DFT results

Formula  Case  Theory  Remark  Initial-state O 1s binding-energy shift (relative to its element's mean in the defect-free film) [eV]  Initial-state O 1s binding-energy shift (relative to the same atom without the defect) [eV]
a-InGaZnO4 obtained at a quenching rate of 270 K ps⁻¹  O atom (bonded to 1 In and 2 Ga; 3.47 Å from the defect) at interstitial H (charge -1; as H on metal; nearest metals In at 1.8 Å, Zn at 2.0 Å, Zn at 2.5 Å, Ga at 3.2 Å and Zn at 3.2 Å)  r2SCAN  not checked against measurements; a learned potential made the glass; usually not the lowest form at this charge; includes a lasting rearrangement of the glass; without the cell's charged background, about 0.2 eV higher per unit of positive charge; with the core hole its sign may differ  0.17  -0.01
amorphous In-Ga-Zn oxide (In:Ga:Zn = 4:2:3)  O atom (bonded to 3 In and 1 Ga; 2.78 Å from the defect) at an O vacancy holding one H (charge -1; as H on metal; the missing O was bonded to 2 In and 1 Ga; nearest metals Ga at 1.7 Å, In at 2.1 Å, Zn at 2.7 Å, In at 3.4 Å and Zn at 3.5 Å)  r2SCAN  not checked against measurements; a learned potential made the glass; it may ionize in a larger cell; metals trap two of the electrons, and in HSE06 such forms are almost never as stable as charge +1; includes a lasting rearrangement of the glass; without the cell's charged background, about 0.2 eV higher per unit of positive charge; with the core hole its sign may differ  0.82  0.02